DFT results

Formula, Symmetry, Case, Method, Remark, Result
Ta2Nb2CN, "P3m1, no. 156", -, r²SCAN+SOC, -, formation energy -0.81 eV per atom
Ag2GeS2Te, "Cmc21, no. 36", sheared by +4.5% between the [010] and [001] axes, HISS, without LO-TO splitting, highest zone-center phonon frequency 428 cm⁻¹
HfPdCuSn, F-43m, -, PET-MAD-S 1.6 (machine-learned potential), -, shear modulus (Hill average) 33.30 GPa; Young's modulus (Hill average) 92.28 GPa; elastic constant C11 154.1 GPa; elastic constant C12 124.5 GPa; elastic constant C44 56.84 GPa; Poisson's ratio (Hill average) 0.386
Y2Rh2In, Immm, -, DFT-r2SCAN, without LO-TO splitting, highest zone-center phonon frequency 194 cm⁻¹
rock-salt titanium(III) nitride, "Fm-3m, no. 225", -, DFT-PBEsol, -, density of states within about 0.2 eV of the Fermi level 0.404 states/eV per atom; mean Fermi velocity 7.266 10⁵ m/s
Ga5Al3As8, "Amm2, no. 38", -, DFT (LDA), doubtful: it includes the strain energy of another functional's geometry, formation energy -0.37 eV per atom
CuIn2AsSe2, "I-4m2, no. 119", biaxially strained by -1.5% in the (001) plane, PBEsol+SOC, -, lowest optical phonon at the zone centre (negative if imaginary) 41.07 cm⁻¹
AlAgZn, "P-6m2, no. 187", -, DFT-r2SCAN, -, formation energy 0.13 eV per atom
In5As3S2O, "Pmm2, no. 25", -, SOGGA, -, formation energy -0.39 eV per atom
MgGa2SnN4, Pmm2, -, DFT-r2SCAN, -, calculated band gap 0.88 eV
KYSeTe, "R3m, no. 160", -, DFT-PBEsol, -, calculated smallest direct gap 2.095 eV
Si4GeSn3, "P2, no. 3", "ε_[001] = +2.4%, uniaxial", DFT-PBEsol, -, lowest optical phonon at the zone centre (negative if imaginary) 49.51 cm⁻¹